At the r2SCAN with semicore states level, an O atom (bonded to 2 In and 1 Ga at 1.90 to 2.26 Å) in amorphous In-Ga mixed oxide with a molar In-to-Ga ratio of 1:5 (no defects, quench #6) (remark: such values missed their lab check; a learned potential made the glass) shows a NQCC C_Q for ¹⁷O of 4.94 MHz.
At the RPBE//r2SCAN+rVV10 level, the etch step *OH + *OH → *O + H2O(g) (H2O forming from OH and a neighbouring OH; once the site has reacted with 2 HBr) on bare C-type (bixbyite) Y2O3(111) (lateral cell size: 1.94 nm²) (remark: not checked against measurements; the initial surface may have a lower form; the saddle may be that of another motion) shows a ΔE‡ of 1.94 eV and an activation energy of the reverse reaction starting from the adsorbed products of 0.06 eV.
According to ωB97X-D3(BJ), gaseous RhH(CH2CHCH2)(SiCl3)(CO)2 (remark: a species has a lower, rearranged form) has a molecular dipole moment of 5.57 D.
According to PBEsol ΔSCF on HSE06 geometries, an N atom (bonded to 1 Si at 1.83 Å and 3 Ga at 1.93 to 1.96 Å; 3.1 Å from the defect's centre; 0.7 Å into the GaN from the interface at the N face (000-1) of GaN) at an N dangling bond (backed by three Ga) with O in place of the N (charge 0; 1.1 Å into the GaN from the interface at the N face (000-1) of GaN) in a stack of GaN/SiO2 heterostructure formed on the polar surfaces of GaN (remark: atoms' shifts narrowly missed their lab check; one small model of the interface) has a N 1s CLS vs. the same atom with the defect absent of 0.09 eV, a N 1s binding-energy shift excluding final-state screening, vs. the same atom with no defect of 0.10 eV and a final-state (screening) contribution to the N 1s binding energy shift relative to the same atom in the defect-free structure of -0.01 eV.
At the HSE06 ΔSCF on r2SCAN geometries level, an In atom (neighbours O at 2.10, 2.11, 2.12 and 2.16 Å; H at 1.99 Å; nearest metal In at 3.09 Å; 1.99 Å from the defect) at an O vacancy holding two H (charge 0; as two H on metals; the missing O was bonded to 4 In; nearest metals In at 2.0 Å, In at 2.2 Å, In at 2.3 Å, In at 2.4 Å and In at 3.3 Å) in amorphous form of In2O3 (remark: not checked against measurements; a learned potential made the glass) shows a ΔEB(In 3d) with respect to the pristine-film In average of 0.29 eV.
At the DD-RSH-CAM level, an Ir dopant on an Al site (IrAl) in AlGa3P4 [P-43m] (ordered alloy) (remark: spin-orbit coupling matters here, and is left out; less sure for a partly filled d or f shell; a lower state may be missing; a charge may not be stable) shows a (+/0) thermodynamic transition level above the valence band edge of 1.09 eV, a (+/0) thermodynamic transition level below the conduction band edge of 1.28 eV, a (0/-) thermodynamic transition level above the valence band edge of 1.12 eV and a (0/-) thermodynamic transition level below the conduction band edge of 1.25 eV.
According to r2SCAN, an O atom (bonded to 3 In; to 4 In without the defect; 3.85 Å from the defect) at an O vacancy with one H 2.3 Å away (charge -1; as H on metal; the missing O was bonded to 3 In; the metals nearest to the vacant site are In at 1.5 Å, In at 1.9 Å, In at 2.3 Å, In at 3.1 Å and In at 3.5 Å) in amorphous indium gallium zinc oxide with an atomic ratio of In:Ga:Zn = 10:1:1 (remark: such values missed their lab check; a learned potential made the glass; it may ionize in a larger cell; metals trap two of the electrons, and in HSE06 such forms are almost never as stable as charge +1) has a NQCC C_Q for ¹⁷O of 4.23 MHz and an asymmetry parameter η of the electric field gradient tensor of 0.27.
According to r2SCAN on r2SCAN+rVV10 geometries, a surface Mo atom (bonded to 10 Mo, and to Co of the adsorbate; level with the adsorbate-free surface's top heavy atom; one of 4 alike) beside the adsorbed product of the step CoCp2 → Co(C5H5)* + C5H5* on clean Mo(110) (coverage 0.89 × 10¹⁴ cm⁻²) (remark: the product may have lower forms) has a ground-state Bader charge of Mo of 0.12 e, a Bader charge on core-ionised Mo, counting the hole's positive charge of -0.33 e and an initial-state Mo 3d5/2 CLS range over like atoms (max − min) of 0.05 eV.